{"formula": "Ag5SrTe4", "sg": "Immm", "xc": "r2SCAN+rVV10", "per-atom electron population of the occupied Ag(4d) states": 9.9, "EF-referenced center of mass of the occupied Ag 4d partial DOS [eV]": -4.19, "per-atom electron population of the occupied Te(5s) states": 1.8, "EF-referenced center of mass of the occupied Te 5s partial DOS [eV]": -11.24, "per-atom electron population of the occupied Te(5p) states": 4.9, "EF-referenced center of mass of the occupied Te 5p partial DOS [eV]": -2.61}
{"formula": "La7Te", "sg": "Cmcm", "xc": "r²SCAN", "per-atom electron population of the occupied La(5d) states": 2.2, "EF-referenced center of mass of the occupied La 5d partial DOS [eV]": -0.96, "per-atom electron population of the occupied La(4f) states": 0.1, "EF-referenced center of mass of the occupied La 4f partial DOS [eV]": -0.74, "per-atom electron population of the occupied Te(5s) states": 1.6, "EF-referenced center of mass of the occupied Te 5s partial DOS [eV]": -12.11}
{"formula": "Ag2Ba3Zn", "sg": "Pnma", "xc": "r²SCAN", "per-atom electron population of the occupied Ba(5p) states": 6.0, "EF-referenced center of mass of the occupied Ba 5p partial DOS [eV]": -14.49, "per-atom electron population of the occupied Ag(4d) states": 9.9, "EF-referenced center of mass of the occupied Ag 4d partial DOS [eV]": -4.94, "per-atom electron population of the occupied Zn(3d) states": 10, "EF-referenced center of mass of the occupied Zn 3d partial DOS [eV]": -7.48}
{"formula": "In3LaPt2", "sg": "P6/mmm", "xc": "r²SCAN", "per-atom electron population of the occupied La(5d) states": 2.0, "EF-referenced center of mass of the occupied La 5d partial DOS [eV]": -2.15, "per-atom electron population of the occupied La(4f) states": 0.2, "EF-referenced center of mass of the occupied La 4f partial DOS [eV]": -1.65, "per-atom electron population of the occupied Pt(5d) states": 9.1, "EF-referenced center of mass of the occupied Pt 5d partial DOS [eV]": -3.11}
{"formula": "AgIn3Zn", "sg": "P2_1/m", "xc": "r²SCAN", "per-atom electron population of the occupied In(5p) states": 2.1, "EF-referenced center of mass of the occupied In 5p partial DOS [eV]": -3.36}
{"formula": "C16H14INO", "sg": "P2_1", "xc": "r2SCAN+rVV10", "per-atom electron population of the occupied C(2p) states": 2.8, "DOS-weighted average of E − E_VBM over occupied C 2p states [eV]": -4.62, "per-atom electron population of the occupied H(1s) states": 0.7, "DOS-weighted average of E − E_VBM over occupied H 1s states [eV]": -5.47, "per-atom electron population of the occupied O(2p) states": 4.8, "DOS-weighted average of E − E_VBM over occupied O 2p states [eV]": -3.38}
{"formula": "Pt6ScSn", "sg": "P4/mmm", "xc": "r²SCAN", "per-atom electron population of the occupied Sn(5p) states": 2.5, "EF-referenced center of mass of the occupied Sn 5p partial DOS [eV]": -5.24}
{"formula": "Cr4Al11", "sg": "P-1", "xc": "r²SCAN", "per-atom electron population of the occupied Cr(3d) states": 5.4, "EF-referenced center of mass of the occupied Cr 3d partial DOS [eV]": -1.91, "per-atom electron population of the occupied Al(3p) states": 2.1, "EF-referenced center of mass of the occupied Al 3p partial DOS [eV]": -3.98}